Relaxed structures from a DFT study of the aqueous cleavage of the Si-O bond of Si(C(CH3)3)(CH3)2-OSiH3 (a cluster model of a silylated oxide or low-k film) by H3PO4; 3 further explicit waters

They can include metastable forms and fragments. Learned potentials proposed many of the starting structures.

The reactants' complex (6 C, 27 H, 8 O, 1 P and 2 Si atoms, singlet), relaxed in B3LYP-D4 in a continuum of water:
44
pbc="F F F"
C 1.254 2.801 -1.678
C 0.26 1.632 -1.81
C -0.909 1.846 -0.83
C -0.281 1.577 -3.253
Si 1.13 -0.001 -1.42
C -0.044 -1.443 -1.425
C 2.587 -0.314 -2.538
O 1.722 0.122 0.167
Si 3.208 0.426 0.844
O -0.042 -0.423 2.063
P 0.229 -1.831 2.752
O -0.568 -1.744 4.096
O -0.426 -2.927 1.838
O 1.661 -2.123 2.976
O -2.802 -2.537 0.891
O -2.777 0.083 1.642
O -3.085 -1.173 4.038
H 0.754 3.755 -1.926
H 2.115 2.692 -2.357
H 1.643 2.893 -0.651
H -1.665 1.049 -0.912
H -0.566 1.878 0.216
H -1.413 2.806 -1.043
H 0.528 1.445 -3.99
H -0.804 2.518 -3.5
H -1.001 0.753 -3.391
H -0.883 -1.287 -0.732
H 0.479 -2.367 -1.13
H -0.459 -1.592 -2.435
H 3.304 0.522 -2.53
H 2.244 -0.453 -3.576
H 3.12 -1.23 -2.234
H 2.976 0.862 2.238
H 4.038 -0.802 0.825
H 3.899 1.493 0.085
H 0.584 -0.208 1.31
H -3.332 -0.609 4.787
H -1.366 -2.761 1.476
H -2.771 -2.657 -0.071
H -2.934 -1.567 1.028
H -1.799 0.141 1.674
H -3.088 0.877 1.182
H -3.152 -0.598 3.239
H -1.567 -1.526 4.068

The products' complex (6 C, 27 H, 8 O, 1 P and 2 Si atoms, singlet), relaxed in B3LYP-D4 in a continuum of water:
44
pbc="F F F"
C 1.732 -0.696 -2.554
C 0.192 -0.731 -2.495
C -0.295 -2.18 -2.683
C -0.389 0.158 -3.613
Si -0.392 -0.068 -0.828
C 0.167 1.679 -0.529
C -2.221 -0.261 -0.558
O -1.682 0.947 3.161
Si -2.343 2.426 2.824
O 2.295 -1.763 1.748
P 0.851 -1.168 1.776
O 0.368 -1.091 0.298
O 0.752 0.161 2.462
O 0.04 -2.303 2.479
O 2.79 1.916 1.865
O -2.424 -1.656 2.843
O 3.918 -0.175 0.545
H 2.128 0.324 -2.421
H 2.183 -1.337 -1.779
H 2.083 -1.063 -3.535
H -1.395 -2.246 -2.684
H 0.062 -2.579 -3.649
H 0.083 -2.845 -1.889
H -0.073 -0.221 -4.602
H -0.041 1.2 -3.532
H -1.491 0.167 -3.6
H 1.256 1.781 -0.648
H -0.322 2.352 -1.252
H -0.103 2.015 0.482
H -2.529 -1.315 -0.641
H -2.788 0.324 -1.3
H -2.497 0.102 0.444
H -1.417 3.516 3.224
H -2.65 2.57 1.379
H -3.598 2.511 3.604
H 2.979 -1.174 1.254
H -2.915 -1.763 2.013
H -0.747 0.734 2.885
H 2.002 1.374 2.108
H 2.444 2.609 1.282
H -0.954 -2.088 2.621
H -2.32 -0.679 2.957
H 3.673 -0.143 -0.394
H 3.587 0.679 0.933

A reactant or product on its own (6 C, 17 H, 4 O, 1 P and 1 Si atoms, singlet), relaxed in B3LYP-D4 in a continuum of water:
29
pbc="F F F"
C 2.499 -0.084 0.751
C 1.027 0.376 0.804
C 0.969 1.905 0.985
C 0.314 -0.307 1.986
Si 0.191 -0.11 -0.815
C 0.243 -1.938 -1.144
C 0.778 0.874 -2.274
O -1.452 0.329 -0.61
P -2.862 -0.305 -0.592
O -2.867 -1.465 0.494
O -3.366 -0.847 -1.866
O -3.704 0.902 0.006
H 2.584 -1.179 0.66
H 3.021 0.214 1.677
H 3.042 0.37 -0.095
H -0.068 2.277 0.995
H 1.511 2.434 0.185
H 1.434 2.19 1.946
H -0.73 0.033 2.082
H 0.307 -1.405 1.888
H 0.828 -0.061 2.932
H -0.381 -2.193 -2.016
H 1.277 -2.247 -1.365
H -0.112 -2.521 -0.28
H 0.241 0.566 -3.186
H 1.855 0.709 -2.439
H 0.615 1.953 -2.124
H -2.53 -1.218 1.374
H -4.664 0.747 0.041
